Within mTASK, CH6BF4N3 (space group R3m) is found to have a conduction-band effective mass of 3.35 m_e.

Within GLLB-SC, Mg2PbH6 (space group P-31m) is found to have a conduction-band effective mass of 0.37 m_e.

Within r²SCAN, Cs4CdZnGe2 (space group C2/m) (fixed Cs4CdZnPb2 cell) is found to have a conduction-band effective mass of 0.20 m_e.

Within GGA-PBEsol, ZnPtF6 (space group P-31c) is found to have a conduction-band effective mass of 1.57 m_e.

Within vdW-DF2, Sn3HfO8 (space group C222) (on the lattice of Sn3GeO8) is found to have a conduction-band effective mass of 0.29 m_e.

C8H6N2S6 (space group P21/c) (under an applied pressure of 1 GPa) was studied in DFT-LDA, where its conduction-band effective mass equals 0.63 m_e.

Ca5MgTe5S (space group Cm) was studied in HSE (remark: doubtful), where its conduction-band effective mass equals 0.36 m_e.

Within r²SCAN+D3(BJ), As4SO7 (space group P-1) (under an applied pressure of 3 GPa) is found to have a conduction-band effective mass of 1.09 m_e.